Calculated properties

r²SCAN with the gap of HSE06, with independent particles predicts that SnGe7B24 (space group Cm) has a highest principal refractive index n_max (1550 nm) of 3.43.
r²SCAN with the gap of HSE06, with independent particles gives AgCuZnSiTe4 (space group Pc, no. 7) (gap: HSE06, wavelength: 1550, height: 310) a highest principal refractive index n_max (1550 nm) of 3.01.
r²SCAN with the gap of HSE06, with independent particles predicts that Mo5Si2N4Te6S2 (space group P3) has a highest principal refractive index n_max (1550 nm) of 3.64.
r²SCAN+rVV10 with the gap of HSE06, with independent particles gives WAsS2 (space group P3, no. 143) a highest principal refractive index n_max (1550 nm) of 3.46.
r²SCAN with the gap of HSE06, with independent particles gives the lithium beryllium antimonide LiBeSb (space group P63mc, no. 186) a highest principal refractive index n_max (1550 nm) of 3.48.
r²SCAN+rVV10 with the gap of HSE06, with independent particles predicts that 1T-PtS2 (gap: HSE06, wavelength: 1550, height: 310) has a highest principal refractive index n_max (1550 nm) of 4.03.
r²SCAN with the gap of HSE06, with independent particles predicts that Zr2N2S (space group P-3m1, no. 164) has a highest principal refractive index n_max (1550 nm) of 2.85.
r²SCAN with the gap of HSE06, with independent particles gives Ge2W2Mo3N4Te6S2 (space group P3) a highest principal refractive index n_max (1550 nm) of 3.61.